Computed values

According to GGA-PBEsol, tetragonal WCuNi₆ (P4/mmm) has a lowest optical phonon at the zone centre (negative if imaginary) of 136.9 cm⁻¹.